First-principles data

- C (carbon) [Fd-3m], complex of an interstitial H atom and a C vacancy, M_tot = 1 μ_B at q = 0, M_tot = 2 μ_B at q = -1: DD-r2SCAN (remark: may be a broken-symmetry spin state) ΔQ (0/-1) 0.37 amu^½ Å, ΔR_max between charge states 0 and -1 0.06 Å
- MgO [Fm-3m], Na on Mg's site next to a vacancy of O, charge 0, spin 1/2, about C4v symmetry, nucleus: Mg with 5 O at 2.03 to 2.09 Å, with the most spin: DD-PBE0 on HSE06 geometries ²⁵Mg quadrupolar coupling constant CQ 5.18 MHz, Voronoi atomic spin population ρ 0.158 electrons
- bare Co(0001), C atom (bonded to H, O and C, and to Co of the surface) of intact adsorbed butanal, coverage 1.19 per nm²: PBEsol ΔSCF on r2SCAN+rVV10 geometries (remark: not checked against measurements) core-level C 1s binding-energy shift (relative to C bonded to H, O and C in gaseous butanal, after adding the adsorbate-free surface's work function) -3.59 eV
- MoOCl4 on clean monoclinic ZrO2(-111), not dissociated, surface concentration 0.75E14 cm-2: ωB97M-V//r2SCAN+rVV10 (remark: not checked against measurements; partly dissociated, with a bond stretched by over 18%) adsorption energy (negative if bound) -3.26 eV
- Ge(111)-H surface, reaction Ge2H6(g) + H* → GeH3* + GeH4(g) (exchange with a surface group; the molecule's Ge atom gives one of its own H atoms to the leaving group, and takes the surface's) at a surface Ge atom, cell cross-section 1.25 nm² parallel to the surface: transition-state theory on RPBE//r2SCAN+rVV10 (remark: not checked against measurements) log10 r (r in s⁻¹ per free site), from the gas phase at 1 Torr and 300 °C -11.1, log10 r (r in s⁻¹ per free site), from the gas phase at 1 Torr and 400 °C -8.9, log10 r (r in s⁻¹ per free site), from the gas phase at 1 Torr and 500 °C -7.3
- Si2N2O [Cmc21], P on Si's site next to P on Si's site, charge -1, spin 1/2, about C1 symmetry, nucleus: Si with 1 O at 1.63 Å and 3 N at 1.70 to 1.74 Å, 3.8 Å from the atom with the most spin: r2SCAN on HSE06 geometries (remark: this charge is never the stable one) Voronoi atomic spin population ρ 0.001 electrons
- Al7BN8 [Cm], Ir replacing Al, ordered alloy, Wyckoff position 4b, coordinated by 4 N at an average distance of 1.90 Å: r2SCAN with HSE06 band edges (remark: such peaks were too low in GaN) emission peak energy for radiative electron capture in charge state +1 2.17 eV
- an O vacancy with added H near the interface of amorphous HfO2 on amorphous SiO2, 2.0 Å into the amorphous HfO2 from interface 1: hybrid DFT (HSE06) (remark: one site in one model; the passivant doesn't stay bonded at the defect; this method missed its lab check) isotropic 177Hf hyperfine parameter at the most spin-polarized atom in charge state +2 335.1 MHz
- 3C-elemental silver, substitutional Be dopant: RPBE (remark: the same calculation in PBEsol missed its lab check) principal value of the isotropic elastic dipole tensor, P (positive = expansive) -4.1 eV
- pseudomorphic Al0.25Ga0.75N on GaN(0001), Ga atom (bonded to 4 N at 1.91 to 1.95 Å; 3.8 Å from the defect's centre; 1.0 Å into the GaN from the interface at the Ga face (0001) of GaN) at interstitial H (charge -1; 2.3 Å into the Al0.25Ga0.75N from the interface at the Ga face (0001) of GaN) in a stack: hybrid DFT (HSE06) (remark: one small model of the interface; the alloy is an ordered stand-in) ground-state IAO charge of Ga 0.85 e
- wurtzite aluminium nitride [P63mc], Sr replacing Al, charge 0, spin 1/2, about Cs symmetry, nucleus: Al with 4 N at 1.85 to 1.90 Å, 1.9 Å from the atom with the most spin, mean of 2 alike: PBEsol on HSE06 geometries (remark: the sign means little, as η is near 1) ²⁷Al CQ 4.77 MHz
- wurtzite GaN [P63mc], Mn on Ga's site next to Sc on Ga's site, charge +2, spin 1, about Cs symmetry, nucleus: Ga with 4 N at 1.92 to 2.04 Å, 3.2 Å from the atom with the most spin, mean of 2 alike: DD-PBE0 on HSE06 geometries (remark: the isotropic part lacks core polarization) ⁶⁹Ga isotropic hyperfine coupling 23.3 MHz, Ga-69 dipolar hyperfine constant A_dip (A∥ = A_iso + 2A_dip) 1.94 MHz